compound; symmetry; method; remark; result
La₄N₂O₃; C2/m; DFT (PBEsol); without LO-TO splitting; ω_max(Γ) 569 1/cm
GeSbSe₃; R-3; HSE06+D3(BJ); -; computed energy band gap 0.39 eV